Calculated properties

At the PBEsol+DMFT level, Ni2Co3Ir in Amm2 shows a largest screened d-shell local moment in the paramagnetic phase of 1.193 μB, a largest instantaneous d-electron local moment of 1.738 μB and a mass enhancement m*/m of 2.394.
At the PBEsol+DMFT level, Zn3Cr in I4/mmm shows a largest screened d-shell local moment in the paramagnetic phase of 3.302 μB and a largest instantaneous d-electron local moment of 3.545 μB.
According to PBEsol+DMFT, AlCuNiAg in Pmmm has a largest screened d-shell local moment in the paramagnetic phase of 0.070 μB, a largest instantaneous d-electron local moment of 0.953 μB and a mass enhancement m*/m of 1.208.
According to PBEsol+DMFT, FeMoO4 in Cmcm has a largest screened d-shell local moment in the paramagnetic phase of 3.803 μB and a largest instantaneous d-electron local moment of 3.835 μB.
At the PBEsol+DMFT level, Cu2LuLaO5 in Cm (+3.6% [010] uniaxial strain, lateral dimensions fixed) shows a largest screened d-shell local moment in the paramagnetic phase of 0.410 μB, a largest instantaneous d-electron local moment of 0.914 μB and a mass enhancement m*/m of 1.875.
At the PBEsol+DMFT level, Ni2AgCu3 in P4/mmm shows a largest screened d-shell local moment in the paramagnetic phase of 0.239 μB, a largest instantaneous d-electron local moment of 0.981 μB and a mass enhancement m*/m of 1.790.
According to PBEsol+DMFT, Cu4Fe3 in R3 (+1.5% (10-10) biaxial strain) has a largest screened d-shell local moment in the paramagnetic phase of 2.014 μB and a largest instantaneous d-electron local moment of 2.456 μB.
At the PBEsol+DMFT level, molybdenum diphosphide in Cmc2_1 shows a largest screened d-shell local moment in the paramagnetic phase of 0.069 μB, a largest instantaneous d-electron local moment of 1.706 μB and a mass enhancement m*/m of 1.082.
According to PBEsol+DMFT, CuSrBr4 in I4/mcm has a largest screened d-shell local moment in the paramagnetic phase of 0.048 μB, a largest instantaneous d-electron local moment of 0.336 μB and a mass enhancement m*/m of 1.009.
According to PBEsol+DMFT, FeMgLiO3 in Imm2 ([001] axis strained uniaxially by +1.5%) has a largest screened d-shell local moment in the paramagnetic phase of 4.704 μB and a largest instantaneous d-electron local moment of 4.730 μB.
At the PBEsol+DMFT level, AlCo4Mn3 in Cmcm shows a largest screened d-shell local moment in the paramagnetic phase of 3.246 μB and a largest instantaneous d-electron local moment of 3.469 μB.
According to PBEsol+DMFT, Co3Fe in I4/mmm has a largest screened d-shell local moment in the paramagnetic phase of 1.840 μB and a largest instantaneous d-electron local moment of 2.402 μB.
At the PBEsol+DMFT level, Co2Ru3 in I4/mmm ([001] axis strained uniaxially by +2.4%) shows a largest screened d-shell local moment in the paramagnetic phase of 0.545 μB, a largest instantaneous d-electron local moment of 1.589 μB and a mass enhancement m*/m of 1.653.
At the PBEsol+DMFT level, FePd2Ni in P4/mmm (under biaxial strain of +2% in the (001) plane, other dimensions fixed) shows a largest screened d-shell local moment in the paramagnetic phase of 2.938 μB and a largest instantaneous d-electron local moment of 3.053 μB.
At the PBEsol+DMFT level, InZnCo2Ir2Hf2 in P-4m2 shows a largest screened d-shell local moment in the paramagnetic phase of 0.525 μB, a largest instantaneous d-electron local moment of 1.484 μB and a mass enhancement m*/m of 1.821.
According to PBEsol+DMFT, ordered Zr0.5Ti0.5Ir3 in Fm-3m ([001] axis strained uniaxially by -1.6%) has a largest screened d-shell local moment in the paramagnetic phase of 0.065 μB, a largest instantaneous d-electron local moment of 1.561 μB and a mass enhancement m*/m of 1.009.